First-principles data

Formula & System & Method & Remark & Result \\
\hline
clean Mo(110) & reaction Hf(NMe2)4 → Hf(NMe2)3* + NMe2* (Hf(NMe2)4 = tetrakis(dimethylamido)hafnium) at a full inhibitor layer of pyridine (bound by pyridine → C5H4N* + ½ H2; 4.6 per nm²), less one molecule per cell,, lateral cell area 1.54 nm², under 10 Pa of gas & transition-state theory on rev-vdW-DF2//r2SCAN+rVV10 & not checked against measurements; with estimated vibrations & log10 of the net turnover frequency in s⁻¹ at 150 °C, neglecting competing reactions -24.1; log10 of the net turnover frequency in s⁻¹ at 250 °C, neglecting competing reactions -20.7; log10 of the net turnover frequency in s⁻¹ at 350 °C, neglecting competing reactions -18.5 \\
a-SiO₂ (4.1 OH/nm²) & reaction O-H* + RuO4 → O-RuO3(OH)* at a full inhibitor layer of benzotriazole (bound by benzotriazole + OH* → C6H4N3* + H2O; 2.1 per nm²), less one molecule per cell,, lateral cell area 1.45 nm², under 10 Pa of gas & transition-state theory on optB88-vdW//r2SCAN+rVV10 & not checked against measurements; one patch of a glass that a learned potential made; the product can fall back, so it assumes a further step that takes 1 s; the reference layer relaxed to a lower form; the slab has a lower form; with estimated vibrations & log10 of the net turnover frequency in s⁻¹ at 150 °C, neglecting competing reactions -19.3; log10 of the net turnover frequency in s⁻¹ at 250 °C, neglecting competing reactions -17.9; log10 of the net turnover frequency in s⁻¹ at 350 °C, neglecting competing reactions -17.0 \\
clean W(110) & reaction Ru(EtCp)2 → C14H17Ru* + H* (by C-H scission; Ru(EtCp)2 = bis(ethylcyclopentadienyl)ruthenium) at a full inhibitor layer of butanal (bound by butanal → C4H7O* + ½ H2; 4.0 per nm²), lateral cell area 1.48 nm², under 10 Pa of gas & transition-state theory on rev-vdW-DF2//r2SCAN+rVV10 & not checked against measurements; assumes that the H is carried off; with estimated vibrations & log10 of the net turnover frequency in s⁻¹ at 150 °C, neglecting competing reactions -18.5; log10 of the net turnover frequency in s⁻¹ at 250 °C, neglecting competing reactions -15.3; log10 of the net turnover frequency in s⁻¹ at 350 °C, neglecting competing reactions -13.1 \\
clean Pt(111) & reaction MoO2Cl2 → MoO2Cl* + Cl* at a full inhibitor layer of 3-hexyne (bound by hexyne → C6H9* + ½ H2; 3.0 per nm²), lateral cell area 1.67 nm², under 10 Pa of gas & transition-state theory on r2SCAN+rVV10 & not checked against measurements; an unconfirmed saddle; the product can fall back, so it assumes a further step that takes 1 s; with estimated vibrations & log10 of the net turnover frequency in s⁻¹ at 250 °C, neglecting competing reactions -22.6; log10 of the net turnover frequency in s⁻¹ at 400 °C, neglecting competing reactions -20.5; log10 of the net turnover frequency in s⁻¹ at 550 °C, neglecting competing reactions -19.1 \\